Calculations on trigonal HfMoCN(11-20) surface in P3m1 (8.8 Å thick film) with PBE yield a near-Fermi-level density of states (DOS, window half-width ≈ 0.2 eV) of 0.561 states/eV per atom.

Calculations on Rh substituting for Ni in YNi2 in Fd-3m (1 in 16) with PBE yield a substitution energy E_sub of -0.60 eV.

Calculations on TaMoN2 in P3m1 with vdW-DF-C09 yield a near-Fermi-level density of states (DOS, window half-width ≈ 0.4 eV) of 0.320 states/eV per atom.

With LDA, we obtain for orthorhombic HfTa₂Si₆(001) surface in C222 (19.9 Å thick film) an E_vac − E_F of 4.41 eV.

With PBE, we obtain for a 2D slab of TaPtS₃Se a near-Fermi-level density of states (DOS, window half-width ≈ 0.4 eV) of 0.479 states/eV per atom.

Calculations on Ga_Al (next to 1 As and 3 Sb) in rhombohedral Al₂AsSb in R3m (substitution level 1/14) with HSE06@PBE yield a theoretical largest eigenvalue gap in the neighborhood of the Fermi level of 1.061 eV and a theoretical energy gap between occupied and unoccupied states of 1.061 eV.

Calculations on orthorhombic hafnia(010) surface in Pca2₁ (10.0 Å thick film) with HSEsol yield an IP of 8.23 eV.

With PBEsol, we obtain for a 2D slab of Bi₄Sb₂Te₃S₆ an effective mass of electrons of 0.14 m₀.

In experiments on CuF2 (P21/c), the formation enthalpy is -542.7 kJ/mol (298 K). Calculations on monoclinic CuF2 in P21/c with PBEsol yield a formation energy of -1.47 eV per atom.

Calculations on trigonal ZrSn₄S₈Se₂ in P3m1 with PBE+D3(BJ) yield an a-axis length of 3.695 angstrom and a c lattice constant of 29.16 angstrom.

Calculations on monoclinic IrPtGeSi(010) surface in P2₁/m (7.3 Å thick film) with PBE yield an E_vac − E_F of 4.75 eV.

Calculations on O'3-sodium nickelate(100) surface in C2/m (5.0 Å thick film) with PBEsol yield an avg. NN distance r_NN of 1.926 angstrom, a geometric slab thickness excluding atomic radii of 4.963 angstrom and a minimum nearest-neighbour distance of 1.813 angstrom.

With r2SCAN, we obtain for tetragonal ThMn₂Ge₂ in I4/mmm (remark: doubtful: the result may owe much to the strain of another method's geometry) a total magnetic moment per atom of 1.26 Bohr magnetons per atom.

With AM05, we obtain for As_Te (site 2 of 2) in rhombohedral Cd₄SSeTe₂ in R3m (substitution level 1/8) (remark: doubtful: the moment doesn't fit the electron count, so bands are partly filled on this k-mesh) a theoretical energy gap between occupied and unoccupied states of 0.000 eV.

Measurements on bulk GeO2 (hexagonal, quartz type, P3121) find a band gap of 6.6 eV. Calculations on the (0001) surface of α-quartz GeO2 in P3221 (5.6 Å film) with PBEsol yield a theoretical minimum direct band gap of 2.302 eV.

With PBEsol, we obtain for orthorhombic MnFe₂ in Fmmm a formation energy of 0.05 eV per atom.

Calculations on rhombohedral BiAlO₃(11-20) surface in R3c (10.8 Å thick film) with MS2 yield a theoretical energy gap of 2.42 eV.

With PBE, we obtain for monoclinic PdNiGe₂(010) surface in P2₁/m (7.0 Å thick film) an E_vac − E_F of 4.52 eV.

When InTe (Fm-3m) is measured, the bulk modulus is 69.7 GPa (6-coordinate). With PET-MAD-S 1.6 (machine-learned potential), we obtain for indium monotelluride-II a bulk modulus B of 40 GPa.

Calculations on tetragonal LaB₅C(110) surface in P4mm (5.9 Å thick film) with PBE yield a surface formation energy of 2.04 J/m^2.

With PBEsol, we obtain for P_C in trigonal Si₂CGe in P3m1 (substitution level 1/9) (remark: doubtful) a substitution energy E_sub of -0.92 eV.

When BeSe (F-43m) is measured, a = 5.139 Å (sphalerite, 298 K) and the density is 4.315 g/cm³ (sphalerite). Calculations on zinc-blende BeSe in F-43m with PBE yield an a-axis length of 5.185 angstrom, a ρ of 4.193 g/cc, an avg. NN distance r_NN of 2.245 angstrom and an average distance from Se to its 4 nearest neighbors of 2.245 angstrom.

Calculations on tetragonal Ga₂PN in P-4m2 with r2SCAN yield an average volume per atom of 15.4 Å³/atom.

With PBE, we obtain for monoclinic Hg₂Zn₃Te₂SSe₂ in Cm an average distance from Te to its 4 nearest neighbors of 2.732 angstrom.